DFT results

Task: estimate the PBEsol+SOC result for Fe3Al in Fm-3m (-3.6% uniaxial strain along [111], other dimensions held).
Answer: DOS near EF (about ±0.2 eV) 0.949 states/eV per atom, maximum spin magnetic moment on a single atom 2.222 μ_B and maximum absolute local orbital moment 0.048 μ_B
In experiments on unstrained Fe3Al (ordered bcc, Fm-3m), the ordered moment is 2.14 μB (for Fe, Fe site with eight Fe neighbours).

Task: estimate the r2SCAN meta-GGA result for Ca2NbO4 in I4/mmm (on the lattice of Sr2NbO4).
Answer: DOS near EF (about ±0.2 eV) 0.458 states/eV per atom

Q: What does MVS give for hexagonal vanadium disilicide (uniaxial [0001] strain of +2%)?
A: The DOS near EF (about ±0.2 eV) is 0.533 states/eV per atom.

Task: estimate the DFT (PBEsol) result for face-centered cubic gold (uniaxial [110] strain of +1.2%).
Answer: DOS near EF (about ±0.2 eV) 0.283 states/eV per atom and mean Fermi speed 13.43 10⁵ m/s

Q: What does DFT (PBEsol) give for NiRh7Pd2 in #5 ((001) plane strained biaxially by +1.6%)?
A: The DOS near EF (about ±0.2 eV) is 1.653 states/eV per atom, the spin polarization ratio near the Fermi energy is -1.48 %, the maximum spin magnetic moment on a single atom is 0.379 μ_B, the strain energy Es is 10.92 meV atom⁻¹ and the average in-plane stress (tensile positive) is 7.727 GPa.

Q: What does DFT (PBEsol) give for CaLa2CoBi in Imma (+1% biaxial strain in the (001) plane)?
A: The DOS near EF (about ±0.2 eV) is 0.701 states/eV per atom, the strain energy Es is 1.835 meV atom⁻¹ and the average in-plane stress (tensile positive) is 0.997 GPa.

Q: What does HSEsol+SOC give for Pt5PbP in #123 ((110) plane strained biaxially by -2.4%)?
A: The DOS near EF (about ±0.2 eV) is 0.329 states/eV per atom.

Task: estimate the r2SCAN meta-GGA result for CsMoSeO6 in #149.
Answer: DOS near EF (about ±0.2 eV) 0.184 states/eV per atom